Crystal	Case	Functional	Quadrupole coupling eQVzz/h of ⁶⁹Ga [MHz]	Net spin on the atom (in its Voronoi cell) [electrons]
wurtzite GaN	In_Ga–Ca_Ga pair, charge 0, spin 1/2, about C1 symmetry, nucleus: Ga with 4 N at 1.93 to 1.96 Å, 1.96 Å from the atom with the most spin	r2SCAN on HSE06 geometries	18.1	-0.008